At the r2SCAN level, Bi substituting for S (site 5 of 6) in HgZn5S6 in P3m1 (1 in 24) shows a ΔE_sub of 3.72 eV.
At the r2SCAN level, neutral Ag on the Pd site (AgPd) (site 1 of 3) in Pd3AgSe6 in R3, #146 (supercell of 40 atoms) (remark: doubtful) shows a DOS within ~0.4 eV of E_F of 0.447 states/eV per atom.
At the r2SCAN level, W2Cr in I4/mmm, #139 shows an E_form of 0.15 eV per atom.
According to HISS, Pd3Se in Cmcm, #63 has a DOS within ~0.4 eV of E_F of 0.242 states/eV per atom.
At the PBEsol level, Zr2MoSi2 in P4/mbm, #127 shows an elastic stiffness coefficient c33 of 262.0 GPa, an elastic stiffness coefficient c44 of 139.9 GPa, a maximum zone-centre phonon frequency ω_max of the modelled cell of 449.4 cm-1, a polycrystalline Poisson's ratio ν (Hill average) of 0.231, a longitudinal wave speed c_L in a polycrystal of 7.038 km s⁻¹ and a transverse acoustic velocity v_T in polycrystalline form of 4.161 km s⁻¹.
At the r2SCAN+D3(BJ) level, tetragonal H4NBr shows a CBM effective mass of 0.34 m_0.
According to PBE0, Cl at the O position (ClO) (5-fold site) in Ba2CuWO6 in I4/mmm, #139 (site fraction 1/24) (remark: doubtful) has a theoretical maximum bandgap in the neighbourhood of the Fermi energy of 1.711 eV.
According to PET-MAD-S 1.6 (machine-learned potential), neutral Ag on the Sc site (AgSc) in ScAg2Sb in P4/mmm, #123 (32-atom simulation cell, with respect to the elemental phases) has a ΔE_f of 2.41 eV.
At the PET-OMat-S (machine-learned potential) level, Pt5NiGe3 in Amm2, #38 shows a Hill-averaged shear modulus G_H of 36.42 GPa, a Young's modulus (Voigt–Reuss–Hill average) of 101.8 GPa, a polycrystalline Poisson's ratio ν (Hill average) of 0.398, a longitudinal wave speed c_L in a polycrystal of 3.774 km s⁻¹, a transverse acoustic velocity v_T in polycrystalline form of 1.555 km s⁻¹ and a θ_D^el of 210.9 K.
According to r2SCAN+D3(BJ), an isolated sheet of YbOBr in P4/nmm, #129 (3-layer stack) has a cleavage energy of 0.32 J m-2.
According to PET-OMat-S (machine-learned potential), Ge at the Ga position (GeGa) (next to 12 Fe and 2 Ga) in Fe13Ga3 in Amm2, #38 (site fraction 1/6) has a ΔE_sub of 0.00 eV.
According to MACE-MPA-0 (machine-learned potential), ThCuPO in P4/nmm, #129 has a cell volume per atom of 15.8 Å³/atom.
At the HSE06 level, Ga4AlP4Sb in Cm shows a minimum distance between any two atoms of 2.358 angstrom.
At the PBEsol level, a Sc6RuGa2(10-10) slab in P-62m, #189 (13.2 Å thick) shows a vacuum work function of 3.37 eV.
At the PBEsol level, LuSc5Se4S4 in P-1, #2 shows a cell volume per atom of 20.8 Å³/atom.
At the r2SCAN level, Sn substituting for Sb in InAlPSb in P2221 (1 in 8) shows a theoretical maximum bandgap in the neighbourhood of the Fermi energy of 0.403 eV and a theoretical energy gap between occupied and unoccupied states of 0.000 eV.